Computed values

mBJ predicts that orthorhombic MgZn6O7 in Imm2 has an average electron effective mass of 0.35 m_0.
WC gives a sheet of PdTe2 (+2% biaxial strain in its plane) (remark: doubtful) an average electron effective mass of 0.54 m_0.